First-principles data

Q: What does PBEsol give for monoclinic Zn2GeSiN4 in Pc, No. 7 (+3% biaxial strain in the (010) plane, other dimensions held)?
A: The average electron effective mass is 0.23 mₑ.

Q: What does PBE+D3(BJ) give for Si2GeN4 in P21/m (+2% uniaxial strain along [010], other dimensions held)?
A: The average electron effective mass is 0.42 mₑ.

Task: estimate the LDA result for GaAlP2 in P-4m2 (remark: doubtful).
Answer: average electron effective mass 0.43 mₑ

Q: What does PBEsol give for tetragonal Ba2YBiO6 in P4/mmm, No. 123 (remark: doubtful)?
A: The average electron effective mass is 0.35 mₑ.